compound & space group & method & net magnetic moment [μB per atom] \\
\hline
K2Sb4O11 & Pmma, No. 51 & r²SCAN & 0.00 \\
Magnéli phase Ti8O15 & - & r2SCAN+U & 0.00 \\
Pt8Ni3Co & P-3m1, No. 164 & r²SCAN & 0.00 \\
WSn2O5 & C2/m, No. 12 & HSE & 0.00 \\
Mg2CaN2 & P-3m1, No. 164 & HSE & 0.00 \\
V2CuO6 & P-1, No. 2 & r2SCAN+U+rVV10 & 0.00 \\
Ga4La3Ba & Pmmn, No. 59 & r2SCAN+rVV10 & 0.00 \\
ScAuMgO3 & R-3m, No. 166 & r²SCAN & 0.00 \\
HgCuSi3P5 & C2, No. 5 & HSE & 0.00 \\
MoTa5Te4 & Cmmm, No. 65 & r2SCAN+rVV10 & 0.00 \\
Eu2La3K & P-3m1, No. 164 & r2SCAN+rVV10 & 0.00 \\
WSn3O6 & R-3m, No. 166 & r²SCAN & 0.00 \\
Sc4AsSe3 & P-3m1, No. 164 & r²SCAN & 0.00 \\
Ta12KN16 & P-3m1, No. 164 & r²SCAN & 0.00 \\
Ce3La6N10 & R-3m, No. 166 & r²SCAN & 0.00 \\
Tl2ThTe3 & P21/m & r2SCAN+rVV10 & 0.00 \\
Ti3BaO7 & C2/m, No. 12 & r²SCAN & 0.00 \\
NbTiCN & P4/mmm, No. 123 & r²SCAN & 0.00 \\
Ca2SnO2 & P4/nmm & r2SCAN+rVV10 & 0.00 \\
GaZn3Ir4 & Im-3m, No. 229 & r²SCAN & 0.00 \\
Tl3W4Nb4Ti4 & I4/mmm, No. 139 & r²SCAN & 0.00 \\
Zn10Pt15Mg24 & R3m, No. 160 & r²SCAN & 0.00 \\
Mo3Mg2Li2O8 & Cm, No. 8 & GGA-PBEsol & 0.00 \\
SrTh13RuS13 & P4/mmm & r²SCAN & 0.00 \\
perovskite RhScO3 & - & r²SCAN & 0.00 \\
MnS2C2N2 & C2/m, No. 12 & r2SCAN+rVV10 & 0.00 \\
MgGeP2 & Pca2_1, No. 29 & r²SCAN & 0.00 \\
Mg6AsPN2 & R32 & r2SCAN+rVV10 & 0.00 \\
Sn4AlCu3Ir2Hf5 & P1, No. 1 & r²SCAN & 0.00 \\
Zr2ScS & P4_2/n, No. 86 & r²SCAN & 0.00 \\
Sr3Rh2O9 & R-3c & r²SCAN & 0.00 \\
Al3GaLa2 & R-3m, No. 166 & r²SCAN & 0.00 \\